1. Ga4N3As (space group P3m1), +1.5% uniaxial strain along [1-100]: PET-MAD-S 1.6 (machine-learned potential) energy relative to the unstrained cell 1.441 meV/atom, uniaxial stress, positive in tension 2.251 GPa
2. S1 Se1 W1 (space group P-3m1, #164), -2.4% biaxial strain in the (0001) plane: DFT (LDA) energy relative to the unstrained cell 19.55 meV/atom, mean in-plane stress, positive in tension -7.265 GPa